Compound, Space group, System, Functional, Remark, Surface energy γ [J m⁻²]
tetragonal Sr2TiO3F2, P4/nmm, "(100) surface plane, 3.8 Å thin film", r2SCAN, -, 0.62
orthorhombic In3Al2Sb5, Imm2, "(100) surface plane, 4.5 Å thin film", PET-OMat-S (machine-learned potential), -, 0.35
tetragonal YNbO4, -, "(001) surface plane, 8.2 Å thin film", LDA, doubtful: it includes the strain energy of another functional's geometry, 1.14
AgCu6, Immm, "(110) surface, 8.4 Å film", SG4, doubtful: it includes the strain energy of another functional's geometry, 1.50
monoclinic Sc2Mn2Ga2C, C2/m, "(010) surface plane, 6.6 Å thin film", PBEsol, -, 2.13
tetragonal Pb2SSe, I41/amd, "(001) surface plane, 9.0 Å thin film", r2SCAN+rVV10, -, 0.42
Pb3CdS4, Imm2, "(100) surface, 6.1 Å film", SG4, doubtful: it includes the strain energy of another functional's geometry, 0.57
LaAu2GaSn, P4/nmm, "(100) surface, 6.8 Å film", MACE-MPA-0 (machine-learned potential), -, 0.78
tetragonal HfFe4Ge6, I-42m, "(001) surface plane, 8.6 Å thin film", r2SCAN+rVV10, doubtful: it includes the strain energy of another functional's geometry, 2.21
monoclinic In2Te, C2/m, "(110) surface plane, 8.2 Å thin film", HSE06, doubtful: it includes the strain energy of another functional's geometry, 0.11
tetragonal Nb3In, P4/mmm, "(110) surface plane, 12.0 Å thin film", HSE12s, doubtful: it includes the strain energy of another functional's geometry, 2.05
hexagonal Hf2TiAl3, P63/mmc, "(10-10) surface plane, 13.9 Å thin film", r2SCAN, -, 1.81